DFT results

Task: estimate the r2SCAN result for a Zn atom (bonded to 4 O; 3.28 Å from the defect) at an O vacancy (charge 0; the missing O was bonded to 1 In and 2 Ga; nearest metals Ga at 1.7 Å, In at 2.0 Å, Ga at 2.1 Å, Ga at 3.0 Å and Zn at 3.3 Å) in amorphous InGaZnO4 quenched at 270 K/ps (remark: such values missed their lab check; a learned potential made the glass).
Answer: ⁶⁷Zn NMR quadrupolar coupling parameter C_Q 28.2 MHz and quadrupolar asymmetry parameter η_Q 0.47